First-principles data

When gaseous SMe (name: methanethiyl radical) is calculated with ωB97M-V//ωB97X-D3(BJ), the energy of the optimised, rearranged cation relative to the vertically ionised molecule is -1.39 eV. We ran ωB97M-V//ωB97X-D3(BJ) on gaseous Hf(NMe2)3(NSi2H6) (name: tris(dimethylamido)(disilylamido)hafnium) and found that its energy of the optimised, rearranged cation relative to the vertically ionised molecule is -0.81 eV. When gaseous SeMe(NEt2) (name: (diethylamido)(methyl)selenium) is calculated with ωB97M-V//ωB97X-D3(BJ) (remark: the ion is at best metastable), the E(cation, optimized) − E(cation, neutral geometry) is -1.06 eV. When gaseous TaO(OH)(OtBu)2 (name: bis(tert-butoxo)(hydroxo)oxotantalum) is calculated with ωB97M-V//ωB97X-D3(BJ), the E(cation, optimized) − E(cation, neutral geometry) is -0.78 eV. We ran ωB97M-V//ωB97X-D3(BJ) on gaseous Sc(allyl)3 (name: tris(allyl)scandium) and found that its E(cation, optimized) − E(cation, neutral geometry) is -0.45 eV. When gaseous NbF5(NHMe2) (name: (dimethylamine)pentafluoroniobium) is calculated with ωB97M-V//ωB97X-D3(BJ), the change in cation energy upon optimization from the neutral structure to loosely bound fragments is -2.36 eV and the E(anion//anion) − E(anion//neutral) is -0.77 eV.